With PBEsol ΔSCF on r2SCAN+rVV10 geometries, we obtain for a surface Si atom (bonded to H and 3 Si; 0.2 Å below the adsorbate-free surface's top heavy atom) beside reacted SiH4 (split into SiH3 (on Si) and H (on Si)) on clean (100) surface of silicon with p(2×2) ordering of buckled dimers (coverage 0.85 per nm²) (remark: its lab check passed, but had no case like this; other products may be lower) a Si 2p3/2 BE (vs. E_vac of the adsorbate-free surface, one-point calibration to experiment) of 104.26 eV and a Si 2p3/2 CLS relative to the substrate component of -0.08 eV.
With HSE06 ΔSCF on r2SCAN+rVV10 geometries, we obtain for a Si atom (in H5Si2; bonded to 2 H and Si, and to O of the surface) of reacted Si2H6 (split into H5Si2 (on O) and H (on Si)) on SiO2 (amorphous, dried, strained and exposed Si, free OH: 1.4/nm²) (coverage 0.69 per nm²) (remark: its lab check passed, but had no case like this; one small patch, and a learned potential made the glass; the surface is metastable, as it has a lower form; other products may be lower) a Si 2p3/2 BE (vs. E_vac of the adsorbate-free surface, one-point calibration to experiment) of 106.71 eV and a Si 2p3/2 CLS relative to the substrate component of -2.14 eV.